First-principles data

HSE predicts that Mo4Ti3RhCu24Se32 in I-42m has a theoretical band gap Eg of 0.00 eV.

HSE predicts that SrLaMgRuO6 in Pc has a theoretical band gap Eg of 2.74 eV.